## RbKPb2Sb2 (P3m1)
M06-SX results
calculated energy gap: 0.6 eV